Calculated properties

## PdCoO2 delafossite, +3.6% [11-20]/[1-100] shear strain
DFT (r2SCAN) results
average distance from each atom to its closest neighbor: 1.912 Å
shortest O–X distance (X in the first shell): 1.882 Å
longest O–X distance (X = first-shell neighbor): 1.999 Å

## titanium(IV) oxide-II (space group No. 60), +3.6% [001]/[100] shear strain
DFT (r2SCAN) results
average distance from each atom to its closest neighbor: 1.871 Å
shortest O–X distance (X in the first shell): 1.861 Å
longest O–X distance (X = first-shell neighbor): 2.113 Å

## Sc2AsTe (space group P63/mmc), -3% biaxial strain in the (0001) plane, other dimensions held
DFT (r2SCAN) results
average distance from each atom to its closest neighbor: 2.721 Å
shortest Te–X distance (X in the first shell): 2.924 Å
longest Te–X distance (X = first-shell neighbor): 2.924 Å

## ordered HgSe0.2Te0.8 (space group No. 44), constrained to the Cd5SeTe4 lattice
DFT (r2SCAN) results
average distance from each atom to its closest neighbor: 2.762 Å
⟨dNN⟩ (Hg site, 4-fold coordination): 2.804 Å

## titanium orthosilicate (space group No. 82), (001) in-plane biaxial strain of +3%, no out-of-plane cell relaxation
DFT-PBEsol results
average distance from each atom to its closest neighbor: 1.683 Å
longest O–X distance (X = first-shell neighbor): 1.832 Å

## Al2In2N2PAs (space group No. 25), (100) in-plane biaxial strain of +2%, no out-of-plane cell relaxation
DFT (r2SCAN) results
average distance from each atom to its closest neighbor: 2.174 Å
shortest Al–X distance (X in the first shell): 2.015 Å
longest Al–X distance (X = first-shell neighbor): 2.019 Å

## ZnHgSe2 (space group Cm), +2% uniaxial strain along [001], other dimensions held
DFT (r2SCAN) results
average distance from each atom to its closest neighbor: 2.529 Å
shortest Se–X distance (X in the first shell): 2.462 Å
longest Se–X distance (X = first-shell neighbor): 2.694 Å

## MgScZr2N (space group No. 123), constrained to the MgScTi2N lattice
DFT (r2SCAN) results
average distance from each atom to its closest neighbor: 2.301 Å
⟨dNN⟩ (Zr site, 2-fold coordination): 2.103 Å

## LaAuCuGa (space group R3m), on the lattice of LaNiCuGa
DFT (r2SCAN) results
average distance from each atom to its closest neighbor: 2.637 Å
⟨dNN⟩ (Au site, 7-fold coordination): 2.729 Å

## ordered Cs1.5Rb0.5Te (space group No. 115), constrained to the Cs3RbSe2 lattice
DFT (r2SCAN) results
average distance from each atom to its closest neighbor: 3.609 Å
⟨dNN⟩ (Te site, 8-fold coordination): 3.621 Å

## thallium tantalum selenide (space group No. 217), constrained to the Tl3TaS4 lattice
DFT-PBEsol results
average distance from each atom to its closest neighbor: 2.659 Å
average distance from the Se site to the atoms in its nearest-neighbour shell: 2.390 Å

## Zn2ScPd2 (space group No. 12), constrained to the Mg2ScPd2 lattice
DFT (r2SCAN) results
average distance from each atom to its closest neighbor: 2.749 Å
⟨dNN⟩ (Zn site, 14-fold coordination): 3.050 Å